DFT results

| Crystal | Symmetry | System | Theory | Remark | Result |
|---|---|---|---|---|---|
| tetragonal Pd5HgSe | P4/mmm, #123 | point defect Pd_i[0], supercell size: 28 atoms | r²SCAN+SOC | - | density of electronic states g(E) within roughly 0.4 eV on either side of the Fermi level 0.470 states/eV per atom |
| monoclinic Pd6Cu2Ge | C2/m, #12 | - | SG4 | - | density of electronic states g(E) within roughly 0.4 eV on either side of the Fermi level 0.593 states/eV per atom |
| hexagonal Sb2Te | - | - | r²SCAN+D3(BJ) | doubtful | density of electronic states g(E) within roughly 0.4 eV on either side of the Fermi level 0.151 states/eV per atom |
| trigonal HfTi2C2N | P3m1, #156 | - | DFT (r2SCAN) | - | density of electronic states g(E) within roughly 0.4 eV on either side of the Fermi level 0.208 states/eV per atom |
| Ti2AlN | P63/mmc | Se substituting for N, 1 in 8 | hybrid DFT (HSE06) | - | density of electronic states g(E) within roughly 0.4 eV on either side of the Fermi level 0.343 states/eV per atom |
| cubic Ti3Zn2O | P4132, #213 | point defect Al_Zn, site fraction 1/8 | DFT-PBEsol | - | density of electronic states g(E) within roughly 0.4 eV on either side of the Fermi level 0.787 states/eV per atom |
| tetragonal Hf4AlP | P4/mcc, #124 | - | DFT (r2SCAN) | - | density of electronic states g(E) within roughly 0.4 eV on either side of the Fermi level 0.561 states/eV per atom |
| L10 CoPt | - | point defect As_Co, site fraction 1/16 | N12 | - | density of electronic states g(E) within roughly 0.4 eV on either side of the Fermi level 1.210 states/eV per atom; electron spin polarization in an energy window around EF -60.44 %; maximum local spin moment 1.808 μ_B |
| monoclinic Pd5Se4 | P21/c, #14 | - | vdW-DF2 | - | density of electronic states g(E) within roughly 0.4 eV on either side of the Fermi level 0.565 states/eV per atom |
| B2 YIn | - | point defect Zr_Y, site fraction 1/16 | DFT-PBEsol | - | density of electronic states g(E) within roughly 0.4 eV on either side of the Fermi level 0.622 states/eV per atom |
| HfTi2N4 | Cmcm | - | r²SCAN+SOC | - | density of electronic states g(E) within roughly 0.4 eV on either side of the Fermi level 0.069 states/eV per atom |
| cubic TaRhNi4 | F-43m, #216 | point defect V_Ta[0], supercell size: 24 atoms | DFT (LDA) | - | density of electronic states g(E) within roughly 0.4 eV on either side of the Fermi level 1.455 states/eV per atom; net magnetic moment of the simulation cell (spin only) 0.001 μ_B; maximum local spin moment 0.000 μ_B |
| Ti6Ir7Al16 | Fm-3m | Pd substituting for Ir (site 1 of 2), 1 in 7 | DFT-PBEsol | - | density of electronic states g(E) within roughly 0.4 eV on either side of the Fermi level 0.464 states/eV per atom |
| MgTiRh4Zn2 | P4/mmm | neutral Zn vacancy (site 2 of 2), 32-atom cell | hybrid DFT (HSE06) | - | density of electronic states g(E) within roughly 0.4 eV on either side of the Fermi level 0.355 states/eV per atom |
| hexagonal Co13Pt3 | P-6m2, #187 | - | DFT-PBEsol | - | density of electronic states g(E) within roughly 0.4 eV on either side of the Fermi level 1.038 states/eV per atom; electron spin polarization in an energy window around EF -55.05 %; maximum local spin moment 1.765 μ_B |
| monoclinic Ba3In2Ge4 | C2/m, #12 | - | hybrid DFT (HSE06) | - | density of electronic states g(E) within roughly 0.4 eV on either side of the Fermi level 0.118 states/eV per atom |
| monoclinic Ta8Nb2C7S | C2/m, #12 | middle impurity pair | hybrid DFT (HSE06) | - | density of electronic states g(E) within roughly 0.4 eV on either side of the Fermi level 0.285 states/eV per atom |
| cubic BaSrAl4 | F-43m, #216 | point defect V_Ba[0], supercell size: 24 atoms | hybrid DFT (HSE06) | - | density of electronic states g(E) within roughly 0.4 eV on either side of the Fermi level 0.467 states/eV per atom |
| trigonal V5Mo | P-3m1, #164 | - | MS1 | - | density of electronic states g(E) within roughly 0.4 eV on either side of the Fermi level 1.397 states/eV per atom |
| BaSr2AlO | Pmmm | - | hybrid DFT (HSE06) | - | density of electronic states g(E) within roughly 0.4 eV on either side of the Fermi level 0.596 states/eV per atom |
| cubic LaHg2Tl | Fm-3m, #225 | - | DFT (r2SCAN) | - | density of electronic states g(E) within roughly 0.4 eV on either side of the Fermi level 0.433 states/eV per atom |
| Mg5Ga4Al4 | P-1 | neutral Mg vacancy (4-fold site), 26-atom cell | r²SCAN+rVV10 | - | density of electronic states g(E) within roughly 0.4 eV on either side of the Fermi level 0.395 states/eV per atom |
| Cs2IrClBr5 | I4mm | Fe substituting for Ir, 1 in 4 | DFT (r2SCAN) | - | density of electronic states g(E) within roughly 0.4 eV on either side of the Fermi level 0.619 states/eV per atom; electron spin polarization in an energy window around EF -29.18 %; net magnetic moment of the simulation cell (spin only) 8.235 μ_B; maximum local spin moment 3.871 μ_B |
| trigonal Nb2CSe2 | P-3m1, #164 | point defect C_i[0], supercell size: 35 atoms | r²SCAN+rVV10 | - | density of electronic states g(E) within roughly 0.4 eV on either side of the Fermi level 0.261 states/eV per atom |
| Y3VPd12 | P4/mmm | - | N12 | - | density of electronic states g(E) within roughly 0.4 eV on either side of the Fermi level 0.551 states/eV per atom |
| trigonal Zr3Ir2RhAl3 | P31m, #157 | point defect V_Ir[0], supercell size: 27 atoms | r²SCAN+SOC | - | density of electronic states g(E) within roughly 0.4 eV on either side of the Fermi level 0.561 states/eV per atom |
| rhombohedral Zr4NbCN4 | R3m, #160 | point defect V_N[0] (site 1 of 4), supercell size: 30 atoms | r²SCAN+D3(BJ) | - | density of electronic states g(E) within roughly 0.4 eV on either side of the Fermi level 0.334 states/eV per atom |
| monoclinic GeSi3C | Cm, #8 | point defect V_C[0] (next to 1 Ge and 3 Si), supercell size: 40 atoms | DFT (LDA) | - | density of electronic states g(E) within roughly 0.4 eV on either side of the Fermi level 0.157 states/eV per atom |
| monoclinic La3IrPt | C2/m, #12 | point defect Fe_Pt, site fraction 1/6 | DFT (r2SCAN) | - | density of electronic states g(E) within roughly 0.4 eV on either side of the Fermi level 0.703 states/eV per atom |
| A15 V3Co | - | point defect Pd_Co, site fraction 1/8 | hybrid DFT (HSE06) | doubtful: the average over energy may be far from the value at the Fermi level itself, and can even change the other way | density of electronic states g(E) within roughly 0.4 eV on either side of the Fermi level 0.620 states/eV per atom |
| orthorhombic La2PtGe3 | Pmm2, #25 | point defect Sr_La (next to 8 Ge and 4 Pt), site fraction 1/8 | HSE03 | - | density of electronic states g(E) within roughly 0.4 eV on either side of the Fermi level 0.350 states/eV per atom |
| monoclinic Si6GeSn5 | Cm, #8 | - | r²SCAN+SOC | - | density of electronic states g(E) within roughly 0.4 eV on either side of the Fermi level 0.092 states/eV per atom |